First-principles data

| Compound | Case | Method | Remark | ⁷¹Ga C_Q [MHz] |
|---|---|---|---|---|
| amorphous InGaZnO₄ | Ga atom (bonded to 5 O; 3.12 Å from the defect) at interstitial H (charge -1; as a hydroxyl; nearest metals In at 2.6 Å, Zn at 2.6 Å, Ga at 2.7 Å, In at 2.7 Å and In at 2.7 Å) | HSE06 on r2SCAN geometries | such values missed their lab check; a learned potential made the glass; metals trap two of the electrons, and in HSE06 such forms are almost never as stable as charge +1 | 11.8 |
| amorphous Ga2O3 | Ga atom (bonded to 4 O; 2.36 Å from the defect) at interstitial H (charge -1; as a hydroxyl; nearest metals Ga at 2.4 Å, Ga at 2.5 Å, Ga at 2.5 Å, Ga at 2.6 Å and Ga at 2.9 Å) | HSE06 on r2SCAN geometries | such values missed their lab check; a learned potential made the glass; metals trap two of the electrons, and in HSE06 such forms are almost never as stable as charge +1 | -12.5 |